DFT results

* β-GaS, uniaxial [0001] strain of +1.5%: HSE06+D3(BJ) calculated energy band gap 2.54 eV; vs lab value: unstrained GaS (P63/mmc): band gap 2.5 eV
* trigonal Zr5TiN6 [P-3m1]: r2SCAN enthalpy of formation -1.92 eV atom⁻¹
* Au4Al3 [I4/mmm]: HSE06 atomic volume 16.4 Å3/atom
* monoclinic InAl3As2Sb2 [Pm]: PET-OMAD-S (machine-learned potential) bulk modulus K 55 GPa